Simulation summary

crystal, space group, case, method, remark, isotropic ²⁹Si hyperfine coupling a [MHz], axial ²⁹Si hyperfine coupling b (A∥ = a + 2b) [MHz]
3C-silicon carbide, No. 216, "Mo atom occupying a Si lattice site (MoSi), 3C polytype, charge 0, spin 1, about Td symmetry, nucleus: Si with 4 C at 1.88 to 1.89 Å, 6.17 Å from the atom with the most spin, mean of 12 alike", DD-PBE0 on HSE06 geometries, the isotropic part lacks core polarization, -1.02, -0.07